We ran DFT-r2SCAN on CaCr₂Se₄ in P2/m, No. 10 and found that its root-mean-square displacement of Ca along one axis at 0 K is 0.054 Å, its root-mean-square displacement of Cr along one axis at 0 K is 0.042 Å and its root-mean-square displacement of Se along one axis at 0 K is 0.041 Å. We ran DFT-r2SCAN on B₂Dy₃Ni₁₃ in P6/mmm, No. 191 and found that its root-mean-square displacement of Dy along one axis at 0 K is 0.033 Å, its root-mean-square displacement of Ni along one axis at 0 K is 0.041 Å and its root-mean-square displacement of B along one axis at 0 K is 0.058 Å. We ran DFT-r2SCAN on FLu₃O₁₂Se₄ in P6₃, No. 173 and found that its root-mean-square displacement of Lu along one axis at 0 K is 0.033 Å, its root-mean-square displacement of Se along one axis at 0 K is 0.038 Å, its root-mean-square displacement of O along one axis at 0 K is 0.062 Å and its root-mean-square displacement of F along one axis at 0 K is 0.059 Å. We ran DFT-r2SCAN on Ni₂SbSnTi₂ in I4̄2d, No. 122 and found that its root-mean-square displacement of Ti along one axis at 0 K is 0.043 Å, its root-mean-square displacement of Ni along one axis at 0 K is 0.041 Å, its root-mean-square displacement of Sn along one axis at 0 K is 0.033 Å and its root-mean-square displacement of Sb along one axis at 0 K is 0.033 Å. When PMCA CZTS is calculated with DFT-r2SCAN, the root-mean-square displacement of Cu along one axis at 0 K is 0.053 Å, the root-mean-square displacement of Zn along one axis at 0 K is 0.048 Å, the root-mean-square displacement of Sn along one axis at 0 K is 0.038 Å and the root-mean-square displacement of S along one axis at 0 K is 0.050 Å. When Ag₃CuIn₄Te₈ in P4̄, No. 81 is calculated with r2SCAN+rVV10, the root-mean-square displacement of Ag along one axis at 0 K is 0.054 Å, the root-mean-square displacement of Cu along one axis at 0 K is 0.055 Å, the root-mean-square displacement of In along one axis at 0 K is 0.044 Å and the root-mean-square displacement of Te along one axis at 0 K is 0.042 Å. We ran DFT-r2SCAN on ordered Ga₀.₅Al₀.₅PO₄ in C2, No. 5 and found that its root-mean-square displacement of Ga along one axis at 0 K is 0.042 Å, its root-mean-square displacement of Al along one axis at 0 K is 0.048 Å, its root-mean-square displacement of P along one axis at 0 K is 0.043 Å and its root-mean-square displacement of O along one axis at 0 K is 0.065 Å. We ran DFT-r2SCAN on L12 NbRu₃ in Pm3̄m, No. 221 and found that its root-mean-square displacement of Nb along one axis at 0 K is 0.037 Å and its root-mean-square displacement of Ru along one axis at 0 K is 0.034 Å. When Hf2TlC in P63/mmc is calculated with DFT-r2SCAN, the root-mean-square displacement of Hf along one axis at 0 K is 0.027 Å, the root-mean-square displacement of Tl along one axis at 0 K is 0.033 Å and the root-mean-square displacement of C along one axis at 0 K is 0.051 Å. When L12 CrPt₃ in Pm3̄m, No. 221 is calculated with DFT-r2SCAN, the root-mean-square displacement of Cr along one axis at 0 K is 0.041 Å and the root-mean-square displacement of Pt along one axis at 0 K is 0.029 Å. When Ba₅O₂P₂ in Ima2, No. 46 is calculated with r2SCAN+rVV10, the root-mean-square displacement of Ba along one axis at 0 K is 0.044 Å, the root-mean-square displacement of P along one axis at 0 K is 0.061 Å and the root-mean-square displacement of O along one axis at 0 K is 0.071 Å. When Ba2CuScO4 in P4/mmm is calculated with DFT-r2SCAN, the root-mean-square displacement of Ba along one axis at 0 K is 0.037 Å, the root-mean-square displacement of Cu along one axis at 0 K is 0.046 Å, the root-mean-square displacement of Sc along one axis at 0 K is 0.041 Å and the root-mean-square displacement of O along one axis at 0 K is 0.064 Å. When Cs₂HgO₂ in I4/mmm, No. 139 is calculated with r2SCAN+rVV10, the root-mean-square displacement of Cs along one axis at 0 K is 0.047 Å, the root-mean-square displacement of Hg along one axis at 0 K is 0.042 Å and the root-mean-square displacement of O along one axis at 0 K is 0.074 Å. We ran r2SCAN+rVV10 on ordered Mg₀.₅Cd₀.₅SnP₂ in I4̄, No. 82 and found that its root-mean-square displacement of Mg along one axis at 0 K is 0.060 Å, its root-mean-square displacement of Cd along one axis at 0 K is 0.045 Å, its root-mean-square displacement of Sn along one axis at 0 K is 0.039 Å and its root-mean-square displacement of P along one axis at 0 K is 0.051 Å. We ran r2SCAN+rVV10 on ordered Sr₀.₇₅Ca₀.₂₅S in Cmmm, No. 65 and found that its root-mean-square displacement of Sr along one axis at 0 K is 0.041 Å, its root-mean-square displacement of Ca along one axis at 0 K is 0.052 Å and its root-mean-square displacement of S along one axis at 0 K is 0.053 Å. We ran DFT-r2SCAN on La2N2Se in C2/c and found that its root-mean-square displacement of La along one axis at 0 K is 0.034 Å, its root-mean-square displacement of N along one axis at 0 K is 0.060 Å and its root-mean-square displacement of Se along one axis at 0 K is 0.041 Å. When BaGe₂Mg₂ in I4/mmm, No. 139 is calculated with DFT-r2SCAN, the root-mean-square displacement of Ba along one axis at 0 K is 0.040 Å, the root-mean-square displacement of Mg along one axis at 0 K is 0.059 Å and the root-mean-square displacement of Ge along one axis at 0 K is 0.045 Å. When chromium thiophosphate in P1̄, No. 2 is calculated with r2SCAN+rVV10, the root-mean-square displacement of Cr along one axis at 0 K is 0.046 Å, the root-mean-square displacement of P along one axis at 0 K is 0.049 Å and the root-mean-square displacement of S along one axis at 0 K is 0.056 Å. When neptunium tribromide in P6₃/m, No. 176 is calculated with r2SCAN+rVV10, the root-mean-square displacement of Np along one axis at 0 K is 0.034 Å and the root-mean-square displacement of Br along one axis at 0 K is 0.046 Å. When Al₃Zr₄ in P6/mmm, No. 191 is calculated with DFT-r2SCAN, the root-mean-square displacement of Zr along one axis at 0 K is 0.036 Å and the root-mean-square displacement of Al along one axis at 0 K is 0.051 Å. When Hf3Ni20B6 in Fm-3m is calculated with DFT-r2SCAN, the root-mean-square displacement of Hf along one axis at 0 K is 0.029 Å, the root-mean-square displacement of Ni along one axis at 0 K is 0.039 Å and the root-mean-square displacement of B along one axis at 0 K is 0.059 Å. When Ca₂GePt₂ in C2/c, No. 15 is calculated with DFT-r2SCAN, the root-mean-square displacement of Ca along one axis at 0 K is 0.052 Å, the root-mean-square displacement of Pt along one axis at 0 K is 0.033 Å and the root-mean-square displacement of Ge along one axis at 0 K is 0.042 Å. When BaIrIn2 in Cmcm is calculated with DFT-r2SCAN, the root-mean-square displacement of Ba along one axis at 0 K is 0.041 Å, the root-mean-square displacement of Ir along one axis at 0 K is 0.035 Å and the root-mean-square displacement of In along one axis at 0 K is 0.040 Å. We ran DFT-r2SCAN on MgHgS2 in I-42d and found that its root-mean-square displacement of Mg along one axis at 0 K is 0.061 Å, its root-mean-square displacement of Hg along one axis at 0 K is 0.046 Å and its root-mean-square displacement of S along one axis at 0 K is 0.054 Å.